a free-standing (001) film of 6 cation layers cut from polar orthorhombic (Pca21) ZrO2, polar axis c, 1×2 cell, with 2 × (OH⁻ added on the positive face and H⁺ added on the negative face), doped with 1 Ge for Zr per 53 Å² cell, dopants in the outermost cation layer at the polarization's positive face / r2SCAN on r2SCAN+rVV10 geometries (remark: not checked against measurements; sensitive to the arrangement of H) / change on doping in the vacuum-level step (polarization's positive face minus polarization's negative face) -0.09 eV
freestanding HfO2 membrane with (001) faces and 6 cation layers, derived from the polar oIII polymorph (Pca2_1), polar axis c, 1×2 cell, with 2 × (OH⁻ added on the positive face and H⁺ added on the negative face), doped with 2 Dy for Hf and 1 O vacancy per 52 Å² cell, dopants in the outermost cation layer at the polarization's negative face / r2SCAN+rVV10 (remark: not checked against measurements; sensitive to the arrangement of H) / change on doping in the vacuum-level step (polarization's positive face minus polarization's negative face) -0.10 eV
freestanding HfO2 membrane with (001) faces and 6 cation layers, derived from the polar oIII polymorph (Pca2_1), polar axis c, 1×2 cell, with 2 × (OH⁻ added on the positive face and H⁺ added on the negative face), doped with 2 Nd for Hf and 1 O vacancy per 52 Å² cell, dopants in the outermost cation layer at the polarization's negative face / r2SCAN+rVV10 (remark: not checked against measurements; sensitive to the arrangement of H) / change on doping in the vacuum-level step (polarization's positive face minus polarization's negative face) 0.29 eV
freestanding Hf0.5Zr0.5O2 membrane with (001) faces and 6 cation layers, derived from the polar oIII polymorph (Pca2_1), polar axis c, Hf and Zr in alternate planes, 1×2 cell, with 2 × (OH⁻ added on the positive face and H⁺ added on the negative face), doped with 2 N for O and 1 O vacancy per 53 Å² cell, dopants in the middle layers / PBEsol on r2SCAN+rVV10 geometries (remark: not checked against measurements; includes the doped film's leaving its phase; sensitive to the arrangement of H; its sign can depend on which middle layer the dopants took) / change on doping in the vacuum-level step (polarization's positive face minus polarization's negative face) -1.72 eV
freestanding HfO2 membrane with (001) faces and 6 cation layers, derived from the polar oIII polymorph (Pca2_1), polar axis c, 1×2 cell, with 2 × (OH⁻ added on the positive face and H⁺ added on the negative face), doped with 1 Ce for Hf per 52 Å² cell, dopants in the outermost cation layer at the polarization's negative face / r2SCAN+rVV10 (remark: not checked against measurements; sensitive to the arrangement of H) / change on doping in the vacuum-level step (polarization's positive face minus polarization's negative face) -0.54 eV
a free-standing (001) film of 6 cation layers cut from polar orthorhombic (Pca21) Hf0.5Zr0.5O2, polar axis c, Hf and Zr in alternate planes, 1×2 cell, with 2 × (OH⁻ added on the positive face and H⁺ added on the negative face), doped with 1 La for Hf and 1 interstitial H per 53 Å² cell, dopants in the outermost cation layer at the polarization's negative face / PBEsol on r2SCAN+rVV10 geometries (remark: not checked against measurements; sensitive to the arrangement of H) / change on doping in the vacuum-level step (polarization's positive face minus polarization's negative face) 0.47 eV
freestanding HfO2 membrane with (001) faces and 6 cation layers, derived from the polar oIII polymorph (Pca2_1), polar axis c, 1×2 cell, with 2 × (OH⁻ added on the positive face and H⁺ added on the negative face), doped with 1 Be for Hf and 1 O vacancy per 52 Å² cell, dopants in the outermost cation layer at the polarization's negative face / r2SCAN+rVV10 (remark: not checked against measurements; includes a lasting rearrangement of the host; sensitive to the arrangement of H) / change on doping in the vacuum-level step (polarization's positive face minus polarization's negative face) -0.36 eV